Sc20Zr7N26 (R-3m) by DFT-r2SCAN -> optical transmission window width above the lowest-energy plasmon 0.00 eV, energy width of the hyperbolic regime 0.00 eV, chroma √(a*² + b*²) 25, CIELAB lightness 39, redness (a*) 20, b* (yellowness/blueness) -16
Sn₃SbO₈ (Immm, orthorhombic) by DFT-r2SCAN -> optical transmission window width above the lowest-energy plasmon 3.48 eV, energy width of the hyperbolic regime 0.31 eV, chroma √(a*² + b*²) 21, CIELAB lightness 27, redness (a*) 21, b* (yellowness/blueness) -3
Na3Sc4NbO6N2 (R-3m) by r²SCAN+rVV10 -> optical transmission window width above the lowest-energy plasmon 0.58 eV, energy width of the hyperbolic regime 1.15 eV, chroma √(a*² + b*²) 16, CIELAB lightness 50, redness (a*) -14, b* (yellowness/blueness) -7
BaBiO3 (Pm-3m) by DFT-r2SCAN -> optical transmission window width above the lowest-energy plasmon 0.93 eV, energy width of the hyperbolic regime 0.00 eV, chroma √(a*² + b*²) 27, CIELAB lightness 25, redness (a*) -5, b* (yellowness/blueness) -26
Y₂ON (I4₁/amd, tetragonal) by DFT-r2SCAN -> optical transmission window width above the lowest-energy plasmon 1.00 eV, energy width of the hyperbolic regime 0.00 eV, chroma √(a*² + b*²) 65, CIELAB lightness 92, redness (a*) -14, b* (yellowness/blueness) 64
InTe-II by r²SCAN+rVV10 -> optical transmission window width above the lowest-energy plasmon 0.11 eV, energy width of the hyperbolic regime 0.00 eV, chroma √(a*² + b*²) 17, CIELAB lightness 73, redness (a*) -10, b* (yellowness/blueness) -13
PtAl₃O₆H₂ (P-3m1, trigonal) by DFT-r2SCAN -> optical transmission window width above the lowest-energy plasmon 5.33 eV, energy width of the hyperbolic regime 1.17 eV, chroma √(a*² + b*²) 9, CIELAB lightness 43, redness (a*) 6, b* (yellowness/blueness) -8
Y₂NS (R-3m, rhombohedral) by DFT-r2SCAN -> optical transmission window width above the lowest-energy plasmon 0.00 eV, energy width of the hyperbolic regime 0.23 eV, chroma √(a*² + b*²) 46, CIELAB lightness 59, redness (a*) 22, b* (yellowness/blueness) 40
La₂Nd₂O₅ (C2/m, monoclinic) by DFT-r2SCAN -> optical transmission window width above the lowest-energy plasmon 0.13 eV, energy width of the hyperbolic regime 0.53 eV, chroma √(a*² + b*²) 23, CIELAB lightness 45, redness (a*) 20, b* (yellowness/blueness) 11
Ba₂SrLaZr₂Ti₂N₈ (P4mm, tetragonal) by r²SCAN+rVV10 -> optical transmission window width above the lowest-energy plasmon 0.00 eV, energy width of the hyperbolic regime 0.07 eV, chroma √(a*² + b*²) 7, CIELAB lightness 55, redness (a*) -1, b* (yellowness/blueness) -7
In₆SnS₈ (Fm-3m, cubic) by r²SCAN+rVV10 -> optical transmission window width above the lowest-energy plasmon 0.51 eV, energy width of the hyperbolic regime 0.00 eV, chroma √(a*² + b*²) 38, CIELAB lightness 40, redness (a*) 27, b* (yellowness/blueness) -27
Cd₂B₉N₉ (P-6, hexagonal) by DFT-r2SCAN -> optical transmission window width above the lowest-energy plasmon 0.00 eV, energy width of the hyperbolic regime 0.56 eV, chroma √(a*² + b*²) 22, CIELAB lightness 64, redness (a*) -12, b* (yellowness/blueness) 19